[SCAN] tetragonal Al3FeNi3Zn (No. 99) (remark: doubtful: it includes the strain energy of another functional's geometry): E_form = -0.51 eV/atom
[DFT-LDA] tetragonal CaO6SrTiZr (No. 113): E_form = -3.57 eV/atom
[DFT (PBEsol)] rhombohedral TiZn (No. 166): E_form = -0.05 eV/atom
[DFT (PBEsol)] monoclinic Ge2Si2Sn (No. 8): E_form = 0.07 eV/atom
[DFT-LDA] hexagonal CdMgNa2 (No. 194): E_form = 0.00 eV/atom
[DFT (PBE)] cubic Ba2O6TeZn (No. 225): E_form = -1.95 eV/atom
[r2SCAN meta-GGA] InAu2Sb3 (Imm2): E_form = -0.03 eV/atom
[DFT-LDA] hexagonal NbS4W (No. 187): E_form = -1.22 eV/atom
[DFT-LDA] orthorhombic Ag3As (No. 25) (remark: doubtful: it includes the strain energy of another functional's geometry): E_form = 0.14 eV/atom
[DFT (PBEsol)] hexagonal C2NbTa (No. 187), ordered P-6m2 structure with 33% unlike-atom pairs (remark: doubtful: it includes the strain energy of another functional's geometry): E_form = -0.43 eV/atom
[DFT (PBE)] tetragonal Ca2HfO6Zr (No. 123): E_form = -3.14 eV/atom
[DFT (PBE)] orthorhombic InS (Pnnm), started as Pnnm (remark: doubtful: it includes the strain energy of another functional's geometry): E_form = -0.48 eV/atom [expt.: formation enthalpy -33 kcal/mol (298 K)]